Computed values

rev-vdW-DF2 gives *CH₃CH₂I → *CH₂CH₂I + *H over Ru(0001) (remark: this method missed its lab check; the saddle is mainly another motion than the bond's breaking; a reactant or product has no intact minimum; further bonds break past the saddle) an activation energy (E_a) relative to the adsorbed reactant state of 0.10 eV and an E_TS relative to the gas-phase reactant of -1.33 eV.
r²SCAN+rVV10//rev-vdW-DF2 predicts that the reaction SiO* → O* + Si* on Si-terminated tetragonal MoSi2(112) (remark: the same calculation in rev-vdW-DF2 missed its lab check; the surface itself rearranges) has an activation energy (E_a) relative to the adsorbed reactant state of 0.98 eV.
RPBE//rev-vdW-DF2 gives the reaction CCHC* → CHC* + C* on Rh(111) precovered with 4.0 CO per nm² (1.01 nm² cell) an activation energy (E_a) relative to the adsorbed reactant state of 1.36 eV, a transition-state energy relative to the separately adsorbed products of 1.00 eV and a transition-state energy relative to that on the clean surface, both referenced to the gas phase of 0.22 eV.
rev-vdW-DF2 gives the reaction CNH2* → CNH* + H* on Si-terminated PtSi(011) (axes b < a < c) (remark: this method missed its lab check; the surface itself rearranges) an activation energy (E_a) relative to the adsorbed reactant state of 0.96 eV.
optB88-vdW//rev-vdW-DF2 predicts that the dissociation of adsorbed HCHO into adsorbed CH₂ and adsorbed O on the Si-terminated (021) surface of C49-TiSi₂ (indexed with a < c < b) (remark: the same calculation in rev-vdW-DF2 missed its lab check; the surface itself rearranges) has an activation energy (E_a) relative to the adsorbed reactant state of 0.58 eV.
optB88-vdW//rev-vdW-DF2 gives dissociation of adsorbed AlCl₂F into adsorbed AlCl₂ and an adsorbed F atom on Al-terminated γ-TiAl(110) (remark: the same calculation in rev-vdW-DF2 missed its lab check) an activation energy (E_a) relative to the adsorbed reactant state of 0.60 eV and an E_TS relative to the gas-phase reactant of -1.52 eV.
rev-vdW-DF2 gives the reaction NiCp(NO)* → Ni(NO)* + (Cp)* on Ni-terminated δ-Ni2Si(100) (axes b < a < c) (remark: this method missed its lab check) an activation energy (E_a) relative to the adsorbed reactant state of 1.08 eV and an E_TS relative to the gas-phase reactant of -1.85 eV.
RPBE//rev-vdW-DF2 gives CH₂CNC(a) → CH₂C(a) + CN(a) on the iridium (111) surface an activation energy (E_a) relative to the adsorbed reactant state of 0.61 eV.
optB88-vdW//rev-vdW-DF2 gives the dissociation of adsorbed CH₃CHNCH₃ into adsorbed CH₃CNCH₃ and H on the Al/Sc-terminated Al₃Sc(111) surface (remark: the same calculation in rev-vdW-DF2 missed its lab check) an activation energy (E_a) relative to the adsorbed reactant state of 0.52 eV and an E_TS relative to the gas-phase reactant of -1.30 eV.
rev-vdW-DF2 predicts that the reaction TiI3* → TiI2* + I* on Al-terminated Al3Ti(110) (remark: this method missed its lab check) has an activation energy (E_a) relative to the adsorbed reactant state of 0.33 eV.
r²SCAN+rVV10//rev-vdW-DF2 predicts that the reaction SiH2I* → SiH2* + I* on Mo(110) (remark: the same calculation in rev-vdW-DF2 missed its lab check; the saddle is mainly another motion than the bond's breaking) has an activation energy (E_a) relative to the adsorbed reactant state of 0.32 eV.
RPBE//rev-vdW-DF2 predicts that the dissociation of adsorbed SiF₂I₂ into adsorbed SiF₂I and I on the Ni/Si-terminated NiSi(111) surface (remark: the reactant is unbound in this method, so this means little) has an activation energy (E_a) relative to the adsorbed reactant state of 0.35 eV.